Simulation summary

formula  space group  system  method  result
Ta3Nb3Sn2  R32  (0001) surface  r²SCAN  surface energy σ 2.1 J/m^2
BeCdSi2P4  I-4  -  r2SCAN+rVV10  average volume per atom 19 Å³ per atom
ZrSn2Se4  Pbam  -  r2SCAN+rVV10  r2SCAN BTE mean free path Λ_50 at 50% thermal conductivity accumulation at 300 K 7.0 nm; isotopically pure average lattice thermal conductivity at 300 K (r2SCAN, BTE) 1.24 W/m·K; four-phonon contribution to the total scattering rate of heat-carrying phonons at 300 K (BTE, r2SCAN) 14.4 %; lattice thermal conductivity along the most conductive direction at 300 K (BTE, r2SCAN) 2.76 W/m·K; isotope effect P = κ_pure/κ_nat − 1 on the lattice thermal conductivity at 300 K in vdW-corrected r2SCAN 1.27 %
BaMn2O4  Pbcm  -  r2SCAN+U  highest magnetic moment on any atom 3.24 Bohr magnetons; magnetization 0.00 T; E(lowest non-FM order) − E(FM) -56 meV per magnetic atom
Li2ZrTeO6  R3  -  r2SCAN+rVV10  largest longitudinal-mode acousto-optic figure of merit 1.54 10⁻¹⁵ s³/kg; largest Brillouin scattering figure of merit n⁷p²/ρv 18.9 10⁻⁹ m² s/kg; dn_avg/dP -0.63 10⁻³ per GPa; max. stress optical coefficient (SOC) 5.82 per TPa
SmIrSb  Pnma  -  r2SCAN+rVV10  density ρ 11.87 g/cm³; signed distance to the hull of all other phases (positive above) -20 meV/atom; total DOS at the Fermi energy 0.46 per eV per atom
MgCd3Se4  P-43m  (210) surface  r2SCAN+rVV10  surface energy σ 0.6 J/m^2
MgTi2O4  I4_1/a  -  r2SCAN+U  shear modulus of elasticity 66 GPa; Young modulus 174 GPa